{"compound": "garnet-type Sr₃Sc₂Ge₃O₁₂", "method": "DD-RSH-CAM with spin-orbit coupling", "calculated excess of the least direct gap over the band gap by DD-RSH-CAM [eV]": 0.00}